r2SCAN+SOC gives the point defect $\mathrm{Pb_{Al}}$ in tetragonal Ti$_{2}$Al in I4/mmm (site fraction 1/9) a mean density of states in a window of roughly ±0.4 eV centred on E$_{F}$ of 0.867 states/eV per atom.

DFT-r2SCAN gives tetragonal YCuBC in P4/nmm a mean density of states in a window of roughly ±0.4 eV centred on E$_{F}$ of 0.261 states/eV per atom.

DFT (LDA) predicts that the neutral point defect $\mathrm{V_{Ir}}$ in tetragonal Fe$_{7}$Ir in I4/mmm (32-atom supercell) has a mean density of states in a window of roughly ±0.4 eV centred on E$_{F}$ of 1.079 states/eV per atom, a spin polarisation of the electronic states near the Fermi level of 6.29 %, a total spin moment per cell of 68.97 Bohr magnetons and a largest single-site spin moment (m$_{max}$) of 2.510 Bohr magnetons.

DFT-PBEsol gives HfMnPd6 in P63/mmc a mean density of states in a window of roughly ±0.4 eV centred on E$_{F}$ of 0.681 states/eV per atom, a spin polarisation of the electronic states near the Fermi level of 15.53 % and a largest single-site spin moment (m$_{max}$) of 3.849 Bohr magnetons.